{"formula": "monoclinic In4Ga2Te3Se3", "sg": "Cm, No. 8", "case": "antimony at the tellurium position (SbTe) (next to 2 Ga and 1 In), 1 out of 9", "xc": "PET-OMAD-S+D3(BJ) (machine-learned potential)", "ΔE_sub [eV]": 0.87}